Calculated properties

Calculations on copper dialuminide in P3̄m1 with EAM (force field) (remark: doubtful: it relaxed to a cell whose proportions differ from the given one's by over 8%; without LO-TO splitting) yield a highest-frequency Γ mode without LO–TO splitting of 277 1/cm.